DFT results

[PBEsol] Cu₂HgSnS₂Te₂ (Fmm2): density of states within about 0.4 eV of the Fermi level = 0.184 states/eV per atom
[r2SCAN] SrPtCuGa₂ (Cmme), aluminum incorporated on the gallium sublattice (5-fold site), 1 in 12: density of states within about 0.4 eV of the Fermi level = 0.436 states/eV per atom
[HSE06] TiSn₃S₄Te₄ (C2), niobium incorporated on the tin sublattice (next to 2 S and 4 Te), 1 in 6: density of states within about 0.4 eV of the Fermi level = 0.225 states/eV per atom
[PBEsol] TaVB₃ (Cmcm), neutral vacancy on the vanadium sublattice, 50-atom cell: density of states within about 0.4 eV of the Fermi level = 0.295 states/eV per atom